(101)-oriented α-cristobalite SiO2 with a single-silanol surface concentration of 4.9 × 10¹⁴ cm⁻², surface O atom (bonded to Si, and to Mo of the adsorbate; 0.5 Å below the adsorbate-free surface's top heavy atom) beside the adsorbed product of the step O-Mo(NtBu)2(NMe2)* + NH3 → O-Mo(NtBu)2(NH2)* + HNMe2 (earlier: Mo(NtBu)2(NMe2)2 binds at O-H and loses NMe2 as HNMe2), coverage 0.61 per nm²
functional: r2SCAN+rVV10
remark: the product may have lower forms
bond length O-Si: 1.60 Å
bond length O-Mo (to the adsorbate): 1.92 Å